First-principles data

r²SCAN+U gives V₂O₃ (vanadium(III) oxide) in P1, No. 1 an elastic shear modulus of 96.9 GPa, a tensile modulus of 253 GPa, a negative ratio of transverse to axial strain of 0.31, a D_calc of 5.15 g/cc, a bulk modulus −V(∂P/∂V) of 216 GPa and a universal elastic anisotropy (A_U) of 0.33. In experiments on V2O3 (R-3c), the bulk modulus is 173.5 GPa. In experiments on V2O3 (corundum, R-3c), the density is 4.87 g/cm³ (given as specific gravity). In experiments on V2O3 (α-Al2O3 type (trigonal), R-3c), the shear modulus is 81.2 GPa (single crystal, 298 K, Hill average, ultrasonic pulse) and the Poisson's ratio is 0.294 (single crystal, 298 K, Hill average, ultrasonic pulse).
r²SCAN+rVV10 gives S4 Ta1 Zr1 in P2/m, No. 10 an elastic shear modulus of 30.9 GPa, a tensile modulus of 75.0 GPa, a negative ratio of transverse to axial strain of 0.21, a D_calc of 5.29 g/cc, a bulk modulus −V(∂P/∂V) of 34.1 GPa and a universal elastic anisotropy (A_U) of 4.5.